DFT results

one-shot HSE06 on r2SCAN+rVV10 orbitals and geometries gives an unsupported 6-cation-layer ZrO2 (100) slab cleaved from the antipolar Pbca phase (indexed using lattice parameters 10.1, 5.3 and 5.1 Å, applied biaxial strain of -1.5%, nothing adsorbed) (remark: this method missed its lab check; the k-mesh can miss a band edge) an ionisation energy I from bulk E_v (mean of top and bottom faces) of 8.41 eV.